compound & functional & length of the broken Si–Si bond at the product geometry [Å] & Mayer bond order of the broken Si–Si bond in the product & product Mo-Si bond length (bond formed by the reaction) [Å] & BO_Mayer(Mo–Si) of the new bond in the product & product Si-O bond length (bond formed by the reaction) [Å] & BO_Mayer(Si–O) of the new bond in the product \\
\hline
gas-phase addition reaction of MoO₂Cl₂ with Si₂H₆ giving MoO(SiH₃O)(SiH₃)Cl₂ & ωB97X-D3(BJ) & 4.72 & 0.00 & 2.56 & 0.88 & 1.67 & 0.97 \\